Formula, Space group, Method, Remark, Result, observed
NiIrSn2, Pnnm, r2SCAN, -, Ni 3d partial density of states at the Fermi level per eV per Ni atom 0.50; Ir 5d partial density of states at the Fermi level per eV per Ir atom 0.36; Sn 5s partial density of states at the Fermi level per eV per Sn atom 0.048; Sn 5p partial density of states at the Fermi level per eV per Sn atom 0.31, -
double perovskite Sr2LaBiO6, -, r2SCAN, -, stiffness coefficient c44 54.4 GPa; stiffness coefficient c55 44.6 GPa; stiffness coefficient c66 63.5 GPa; stiffness coefficient c15 -0.9 GPa; stiffness coefficient c25 10.8 GPa; stiffness coefficient c35 -10.8 GPa, -
Zn4In2Ga5, P-1, r2SCAN, -, 4s-projected electron count per Ga site in the occupied bands 1.3; normalized first moment of the occupied Ga 4s projected density of states about EF -6.09 eV; 4p-projected electron count per Ga site in the occupied bands 2.3; normalized first moment of the occupied Ga 4p projected density of states about EF -3.82 eV, -
Ga4Se3S, P63mc, HSE06, -, computed minimum vertical gap between the valence and conduction bands 1.99 eV; computed energy gap including spin-orbit interaction 1.96 eV, -
C14H14MnN2O5S2, C2/c, r2SCAN+rVV10, -, Weiss temperature θW 0.18 K, -
KAg2AsSe3S, Cm, r2SCAN+rVV10, -, hole effective mass along [010] 0.55 m₀; hole effective mass at 14° from the normal to the ab plane 0.57 m₀; m* of holes at 14° from the a-axis 0.85 m₀, -
BaMg2Al, Cmcm, r2SCAN, -, minimum Mg–Al interatomic distance 2.89 angstrom; minimum Ba–Al interatomic distance 3.55 angstrom, -
ZrMnRhIr, F-43m, r2SCAN, -, μ_0M_s 0.91 T; spin polarization at the Fermi level 54 %, -
Eu3SbBr3, Pm-3m, r2SCAN+rVV10, -, europium site moment 6.89 Bohr magnetons; antimony site moment -0.10 Bohr magnetons, -
NbW2Mo3, Cmmm, r2SCAN, -, bare intraband plasma frequency ħω_p 7.23 eV; lowest unscreened intraband plasma energy over electric-field directions 7.02 eV; lowest plasmon energy 10.82 eV; −Re(ε)/Im(ε) at a wavelength of 633 nm 0.02; solar absorptivity of the opaque material 35 %; daylight transmission at 10 nm thickness 15 %, -
Sc3AuN, Imma, r2SCAN, -, stiffness coefficient c11 227 GPa; stiffness coefficient c12 89.9 GPa; stiffness coefficient c13 62.9 GPa; stiffness coefficient c22 197 GPa; stiffness coefficient c23 99.2 GPa; stiffness coefficient c33 237 GPa, -
PdCu2Au9, P4/mmm, r2SCAN, -, "ε″ (interband, 0.5 eV) 42; ε″ (interband, 0.75 eV) 15; ε″ (interband, 1 eV) 7.0; ε″ (interband, 1.25 eV) 5.2; ε″ (interband, 1.5 eV) 6.2; ε″ (interband, 2 eV) 8.0", -
C18H28MnN6O2S2, P-1, r2SCAN+rVV10, -, stiffness coefficient c44 10.1 GPa; stiffness coefficient c55 7.7 GPa; stiffness coefficient c66 2.5 GPa; stiffness coefficient c14 2.4 GPa; stiffness coefficient c15 -0.4 GPa; stiffness coefficient c16 -2.1 GPa, -
Ac6PuO12, R-3, HSE06, -, computed minimum vertical gap between the valence and conduction bands 2.70 eV, -
Ca4Sb2Te, I-42d, r2SCAN+rVV10, -, ab-plane hole mass 0.41 m₀; mh* along c 0.60 m₀, -
CeRuGeH2, Cmcm, HSE06, -, computed energy band gap 0.00 eV, -
Mg4AgAu2, R-3m, r2SCAN, -, "ε″ (interband, 3 eV) 8.0; ε″ (interband, 5 eV) 3.4", -
ZrMnCoSi2, I-4m2, r2SCAN, -, Zr 4d partial density of states at the Fermi level per eV per Zr atom 0.53; Mn 3d partial density of states at the Fermi level per eV per Mn atom 0.35; Co 3d partial density of states at the Fermi level per eV per Co atom 0.45; Si 3p partial density of states at the Fermi level per eV per Si atom 0.11, -
Y3Ge7, Cmmm, r2SCAN, "metallic, and in good metals electrons carry most of the heat", ratio of bulk modulus to shear modulus 1.94; vl 4.62 km/s; transverse sound velocity 2.55 km/s; average elastic wave velocity vm 2.84 km/s; Debye temperature θD 308 K; glass limit of κ_lat 0.72 W m⁻¹ K⁻¹, -
Th2NiB10, Pbam, r2SCAN, -, mean Th Bader volume 19.2 Å^3; mean Ni Bader volume 10.8 Å^3; mean B Bader volume 8.3 Å^3, -
La2Zn4Al3Ge, P-4m2, r2SCAN, -, "CIELAB lightness L* 82; CIELAB a* (+ red, − green) 1; b* (CIELAB color) 1; chroma (C*ab) 2", -
GaV2O4, I41/amd, r2SCAN+U, -, small-sphere absorption in water over the 400–700 nm range 1.6 μm²/μm³; small-sphere absorption in water over the 700–1350 nm range 2.2 μm²/μm³, -
MgCuAgZn, F-43m, r2SCAN, "metallic, and in good metals electrons carry most of the heat", ratio of bulk modulus to shear modulus 3.21; vl 4.31 km/s; transverse sound velocity 2.02 km/s; average elastic wave velocity vm 2.28 km/s; Debye temperature θD 274 K; glass limit of κ_lat 0.76 W m⁻¹ K⁻¹, -
TlNi(SO4)2, C2/m, r2SCAN+U, -, 3p-projected electron count per S site in the occupied bands 1.2; normalized first moment of the occupied S 3p projected density of states about EF -6.25 eV; 2p-projected electron count per O site in the occupied bands 4.9; normalized first moment of the occupied O 2p projected density of states about EF -3.12 eV, -
KFe(CO3)2, R-3, r2SCAN+U, -, atomic volume 12.2 Å³/atom, -
hexagonal barium titanium oxide, P63/mmc, r2SCAN, -, ratio of bulk modulus to shear modulus 1.82; vl 6.78 km/s; transverse sound velocity 3.82 km/s; average elastic wave velocity vm 4.25 km/s; Debye temperature θD 535 K; glass limit of κ_lat 1.4 W m⁻¹ K⁻¹, "BaTiO3 (P4mm): longitudinal speed of sound 5.3 km/s (piezoelectric transducer material), transverse speed of sound 3.03 km/s (density 5.5 g/cm3)"
CuInZrSe3, Cmcm, HSE06, -, computed energy band gap 0.79 eV, -
AuGaS2, R-3m, r2SCAN, -, electron DOS mass mde 0.59 m₀; effective density of states for electrons at T = 300 K 1.1e+19 cm^-3; energy difference between the first and second conduction bands 2.65 eV; effective mass of holes 0.56 m₀; valence band DOS mass 2.6 m₀; effective density of states in the valence band at 300 K 1.1e+20 cm^-3, -
ZrVPd6, P4/mmm, r2SCAN, -, Zr 4d partial density of states at the Fermi level per eV per Zr atom 0.23; V 3d partial density of states at the Fermi level per eV per V atom 0.91; Pd 4d partial density of states at the Fermi level per eV per Pd atom 0.084, -
YMnRuSi2, I-4m2, r2SCAN, "metallic, and in good metals electrons carry most of the heat", ratio of bulk modulus to shear modulus 1.63; vl 6.53 km/s; transverse sound velocity 3.79 km/s; average elastic wave velocity vm 4.21 km/s; Debye temperature θD 494 K; glass limit of κ_lat 1.2 W m⁻¹ K⁻¹, -
Rb3TiBr7, Cm, r2SCAN+rVV10, -, titanium electric field gradient (Vzz) 2.12 ×10²¹ V/m²; titanium electric field gradient (EFG) asymmetry parameter 0.10; magnitude of the Ti quadrupole coupling constant 12.6 MHz; highest-frequency Ti NQR line 2.71 MHz, -
Ba2GaAsN, P21/m, r2SCAN+rVV10, -, gallium electric field gradient (Vzz) -9.72 ×10²¹ V/m²; gallium electric field gradient (EFG) asymmetry parameter 0.29; magnitude of the Ga quadrupole coupling constant 40.2 MHz; highest-frequency Ga NQR line 20.4 MHz; arsenic electric field gradient (Vzz) -11.5 ×10²¹ V/m²; arsenic electric field gradient (EFG) asymmetry parameter 0.93, -